{"formula": "interstitial O in amorphous In2O3", "case": "at a site where it rests at charge 0 as a peroxide ion, with O bonded to In at 2.20 Å, In at 2.49 Å, In at 2.58 Å, In at 2.65 Å, and O bonded to In at 2.21 Å, In at 2.27 Å, In at 2.31 Å", "xc": "DD-PBE0", "remark": "a learned potential made the glass; not checked against measurements, and a related check on crystals missed; a single hole may be bound too weakly; one site in one model; a lower form of another sort isn't counted", "E_c − ε(0/−1) [eV]": 0.16, "E_c − ε(−1/−2) [eV]": 1.43, "acceptor ionization energy (0/−1) [eV]": 2.37, "ε(−1/−2) − E_v [eV]": 1.11}